First-principles data

formula  symmetry  system  method  calculated band gap E_g [eV]
MnVO4  No. 63  uniaxial strain ∥ [100]: +3%, transverse dimensions constant  DFT (LDA)  0.00